Simulation summary

compound	space group	system	functional	remark	result
monoclinic hafnium oxide	P2₁/c	complex formed by nitrogen on the oxygen site and niobium on the hafnium site, charge +1, spin 1/2, on the O site with 3 Hf at a mean 2.08 Å, about C1 symmetry, nucleus: O with 3 Hf at 2.04 to 2.13 Å, 2.79 Å from the atom with the most spin	r²SCAN on HSE06 geometries	this charge is never the stable one	atomic spin population (Voronoi partitioning) 0.028 electrons
Ag substituting for Cu at the Σ5 (310)[001] symmetric tilt grain boundary in θ-CuAl2	-	2.2 solute atoms per nm²	LAK + Landauer transport	the same calculation in r2SCAN missed its lab check on pure metals' clean boundaries; may include another fault beside the boundary; may not be converged	solute-induced increase in specific grain boundary resistance 0.003 fΩ m²; areal resistance 0.527 fΩ m²; mean electron reflectance 32.4 %; ballistic Landauer conductance per unit area 0.6146 ×10¹⁵ S/m²
alpha-quartz silica	P3₂21	complex formed by boron on the silicon site and germanium on the silicon site, net spin 1 μB at charge -2 and 0 μB at charge -3, in a metastable form at charge -2	HISS + one-dimensional multiphonon theory with HSE06 coupling	it has rearranged away from the named sites; one charge is never the lowest (negative U); the pair isn't bound at some charges; an unsure charge correction; the repulsion is overstated; such values missed their lab check badly, and real capture can be far faster	direct nonradiative multiphonon electron capture cross section at T = 300 K, initial charge state -2 1e-24 cm²
cadmium telluride (CdTe)	-	cadmium-on-tellurium antisite defect, charge +2, atom: Te with 4 Cd at 2.77 to 2.88 Å, 4.7 Å from the defect	HSE06 ΔSCF on r²SCAN geometries	such values missed their lab check, which had only other elements	change in tellurium 3d binding energy from its perfect-crystal value 0.58 eV
3C-SiC	F-43m	Mn on Si's site, 3C polytype, charge -2, spin 5/2, about Td symmetry, nucleus: Mn with 4 C at 2.06 Å, part of the defect and with the most spin	r²SCAN on HSE06 geometries	transition-metal guests' couplings missed their lab check; the orbital term is left out, and may be large	⁵⁵Mn Fermi contact parameter -35.4 MHz; axial hyperfine constant b(⁵⁵Mn) (A∥ = A_iso + 2b) 0.00 MHz
H interstitial near the HfSiO₄–Si(001) interface	-	0.1 Å into the Si from interface 2, the lower (001) face of Si against HfSiO4, bonded to 1 O at charge +1, bonded to 1 Si at charge -1	HSE	one site in one model; a metastable level; its rebonding leaves an atom further out short of a bond; this method missed its lab check; includes rebonding	offset ΔQ of the potential energy minima in the configuration coordinate diagram, +1/0 7.5 amu^½ Å
Mo at the Ru(0001)/TiN(001) coincidence interface	-	one solute atom per 1.01 nm², matched at 16:11 surface cells, rotated by 4.3°, TiN strained by 3.1% and -0.2%	r²SCAN	this method missed its lab check; an idealized interface, with no sites tried inside the TiN	change in ideal work of separation per segregant atom, Rice-Wang thermodynamic model, segregant on the TiN fracture surface (negative if embrittling) 4.50 eV; areal change in work of separation caused by the solute (negative if embrittling), solute on the TiN fracture surface 0.71 J m⁻²
O-doped Σ5 (001) twist grain boundary of fcc Al	-	interstitial, 2.51 solute atoms per nm²	PBEsol + Landauer transport	the same calculation in r2SCAN missed its lab check on pure metals' clean boundaries; the solute changed the boundary's structure; may not be converged	solute-induced increase in specific grain boundary resistance 0.111 fΩ m²; areal resistance 0.334 fΩ m²; mean electron reflectance 34.0 %; ballistic Landauer conductance per unit area 1.018 ×10¹⁵ S/m²
amorphous In-Ga-Zn oxide (In:Ga:Zn = 5:1:3)	-	Zn atom (with a share of the trapped electrons; neighbours O at 2.01, 2.03 and 2.04 Å; nearest metal Zn at 2.66 Å; 1.55 Å from the defect) at an O vacancy (charge 0; the missing O was bonded to 2 In and 2 Zn; nearest metals Zn at 1.6 Å, Zn at 1.7 Å, In at 2.0 Å, In at 2.3 Å and Ga at 3.3 Å)	r²SCAN ΔSCF	not checked against measurements; a learned potential made the glass; the structure isn't a minimum in HSE06	Zn 2p BE shift vs. mean Zn BE of the defect-free film 0.48 eV
a-In-Ga-Zn-O (In:Ga:Zn = 4:1:1) containing an F_i defect	-	at a site where it rests at charge -1 as a fluoride ion, with F bonded to In at 2.20 Å, In at 2.26 Å, Fermi level at the conduction band minimum, against ½F2	HISS	a learned potential made the glass; not checked against measurements; one site in one model; includes a lasting rearrangement of the glass	defect formation energy, q = -1 -3.52 eV
the gas-phase oxygen transfer Pt(CH3)2(CO)2 + N2O → PtO(CH3)2(CO)2 + N2	-	-	transition-state theory with Eckart tunneling on CCSD(T)//ωB97X-D3(BJ)	the same calculation in ωB97M-V missed its lab check on rates; a far lower saddle may exist; its basis overbinds saddles with such heavy atoms, so the barrier is probably too low	log₁₀ of the second-order rate constant (cm³ molecule⁻¹ s⁻¹) in the infinite-pressure limit at 100 °C -41.1; log₁₀ of the second-order rate constant (cm³ molecule⁻¹ s⁻¹) in the infinite-pressure limit at 200 °C -35.1; log₁₀ of the second-order rate constant (cm³ molecule⁻¹ s⁻¹) in the infinite-pressure limit at 300 °C -31.1; log₁₀ of the second-order rate constant (cm³ molecule⁻¹ s⁻¹) in the infinite-pressure limit at 400 °C -28.3
C₂H₅* → CH₃CH* + H* on Al/Ru-terminated RuAl(110)	-	-	rev-vdW-DF2	this method missed its lab check	intrinsic activation energy of the surface step, from the adsorbed reactant 0.21 eV
amorphous In-Ga-Zn-O (In:Ga:Zn = 3:1:1)	-	In atom (neighbours O at 2.04, 2.16, 2.39 and 2.51 Å; H at 1.73 Å; nearest metal In at 3.19 Å; 1.73 Å from the defect) at an O vacancy holding one H (charge -1; as H on metal; the missing O was bonded to 2 In and 1 Ga; nearest metals In at 2.0 Å, Ga at 2.2 Å, In at 2.3 Å, In at 3.4 Å and Ga at 3.6 Å)	LAK ΔSCF on r²SCAN geometries	not checked against measurements; a learned potential made the glass; metals trap two of the electrons, and in HSE06 such forms are almost never as stable as charge +1; without the cell's charged background, about 0.2 eV higher per unit of positive charge	In 3d BE shift vs. mean In BE of the defect-free film 0.24 eV
a Si dangling bond (backed by one Ge, one O and one Si) with added OH near the interface of HfO2/SiO2 on Si0.5Ge0.5(001) strained to Si	-	0.4 Å into the Si0.5Ge0.5 from interface 4, the lower (001) face of Si0.5Ge0.5 against SiO2	HISS	one site in one model; shallow levels aren't counted; a lower structure may be missing	stable charge state for E_F from E_V to E_C in Si₀.₅Ge₀.₅ 0.00 e
gas-phase formation of Ti(NH₂)₂Cl₂ and HCl from Ti(NH₂)Cl₃ and NH₃ by protonolysis	-	-	transition-state theory with Eckart tunneling on r²SCAN-D4//ωB97X-D3(BJ)	the same calculation in ωB97M-V missed its lab check on rates	log₁₀ of the second-order rate constant (cm³ molecule⁻¹ s⁻¹) in the infinite-pressure limit at 100 °C -21.5; log₁₀ of the second-order rate constant (cm³ molecule⁻¹ s⁻¹) in the infinite-pressure limit at 200 °C -19.9; log₁₀ of the second-order rate constant (cm³ molecule⁻¹ s⁻¹) in the infinite-pressure limit at 300 °C -18.9; log₁₀ of the second-order rate constant (cm³ molecule⁻¹ s⁻¹) in the infinite-pressure limit at 400 °C -18.1
amorphous In-Ga-Zn-O (In:Ga:Zn = 1:3:6)	-	O atom (bonded to 1 In, 1 Ga and 1 Zn at 1.85 to 2.11 Å), defect-free, quenched sample 8	r²SCAN	such values missed their lab check; a learned potential made the glass	C_Q(¹⁷O) 3.27 MHz; EFG tensor asymmetry 0.53
elementary step HCOOH* → HCO* + OH* on the Mo(321) surface precovered by acetylacetonate (1.8 per nm²)	-	1.67 nm² cell, acac: acetylacetonate	optB88-vdW//rev-vdW-DF2	the same calculation in rev-vdW-DF2 missed its lab check on clean surfaces' barriers; the layer has a lower arrangement that the search missed; any barrier to entering the layer is left out	E_TS − E(gas-phase reactant) -1.51 eV
freestanding (011)-oriented Hf₀.₅Zr₀.₅O₂ thin film 6 cation layers thick, cut from the ferroelectric orthorhombic Pca2_1 phase	-	polar axis c, Hf and Zr in alternate planes, with 3 H2O taken up on each face and 1 × (H⁺ taken off on the positive face and H⁺ added on the negative face) per 37 Å² cell	one-shot HSE06 on r²SCAN+rVV10 orbitals and geometries	not checked against measurements; the bare film is only metastable	ΔE_ads per cell for H₂O on the clean film (negative for exothermic adsorption) -8.453 eV
fluorite calcium fluoride	-	potassium on the calcium site	DD-RSH-CAM	a further charge may be stable; this method missed its lab check	maximum stable charge state 1 e; lowest charge state that is stable -1 e
single Mn atom adsorbed on the Cu(111) surface at a biaxial tensile strain of 3%	-	-	transition-state theory on r²SCAN+rVV10	not checked against measurements; only a scale, as the barrier is under 3 kT	single-path hopping rate in the most favorable direction at 25 °C 5e+11 s⁻¹; single-path hopping rate in the most favorable direction at 100 °C 6.3e+11 s⁻¹; single-path hopping rate in the most favorable direction at 250 °C 8.3e+11 s⁻¹; single-path hopping rate in the most favorable direction at 400 °C 9.6e+11 s⁻¹
clean AlSb(110) surface	-	reaction GaCl3(g) → GaCl2* + Cl* (dissociative adsorption; GaCl2 goes to the Sb atom and Cl to the Al atom) at two bonded surface atoms (bare Al and bare Sb), 1.61 nm² cell	r²SCAN+rVV10	the saddle may be that of another motion	Bader charge of the reacting Sb atom at the transition state -1.15 e; Bader charge of the reacting Al atom at the transition state 2.00 e; Bader charge of the reacting Ga atom at the transition state 0.97 e; Bader charge of the reacting Cl atom at the transition state -0.85 e
amorphous Ga-Zn-O with Ga:Zn = 1:5	-	Zn atom (bonded to 4 O at 1.98 to 2.04 Å) (the higher in coupling of 2 such), defect-free, quenched sample 6	HSE06 on r²SCAN geometries	such values missed their lab check; a learned potential made the glass	⁶⁷Zn C_Q 36.9 MHz
N dopant at the O site of amorphous Ga-Zn-O with cation ratio Ga:Zn = 1:2	-	at an O site originally bonded to Ga at 1.89 Å, Ga at 1.95 Å, Zn at 2.09 Å, Zn at 2.15 Å, Fermi level at the conduction band minimum, against ½N2 and ½O2	DD-PBE0	a learned potential made the glass; not checked against measurements, and a related check on crystals missed; one site in one model; may include the glass's own relaxation	defect formation energy, q = +1 5.52 eV; defect formation energy, q = -1 2.64 eV
SiH₃N(CH₃)₂* dissociation to SiH₂N(CH₃)₂* and H* on the Co/Si-terminated CoSi(100) surface at a preadsorbed CH₂CHCH₂ coverage of 3.4 nm⁻²	-	1.17 nm² cell	r²SCAN+rVV10//rev-vdW-DF2	the same calculation in rev-vdW-DF2 missed its lab check on clean surfaces' barriers; the barrier may be too high, as the path starts above the reactants' lowest state; the layer rearranges into a higher form than its reference, and a lower one may exist; the slab's lower magnetic state isn't used	E_TS − E(gas-phase reactant) -0.75 eV; coverage-induced shift of the transition-state energy from its clean-surface value, both relative to the gas phase 1.50 eV